1. bare α-quartz SiO₂(0001), closed by siloxane bridges, surface Si atom (bonded to 3 O, and to N of the adsorbate; 0.5 Å below the adsorbate-free surface's top heavy atom) beside the adsorbed product of the step Hf(NEtMe)4 → Hf(NEtMe)3* + NEtMe*, adsorbate coverage of 0.70 per nm²: r²SCAN+rVV10 (remark: the product may have lower forms) length of the shortest silicon–oxygen bond 1.60 angstrom, largest bonded Si–O distance 1.63 angstrom, substrate–adsorbate bond distance d(Si–N) 1.84 angstrom